compound, system, functional, remark, "trap energy ET − EV for the +1/0 transition, with respect to the a-In2O3 valence band [eV]"
"Sn substituting for In, with H added, near the a-HfO2/a-In2O3 interface", "d_int = 0.3 Å (in a-In2O3, from interface #1)", r2SCAN, one site in one model; one charge is only metastable; the glass itself may hold the carrier; the same calculation in HSE06 missed its lab check, 1.52